The reaction Si-O + H2 → Si-H + H-O of one molecule with one Si-O bond in densified vitreous SiO2 (averaged over 3 representative bonds) was studied in r2SCAN on r2SCAN+rVV10 geometries (remark: barely checked against measurements; the glass is a bond-switching model; probably about 0.2 eV too low, to judge by coupled cluster on molecules; at some sites a higher saddle may lie on the way), where its energy of the activated complex relative to the free gas and the bare glass equals 2.84 eV and its E_act with respect to the molecule's most favorable state next to the bond equals 2.60 eV.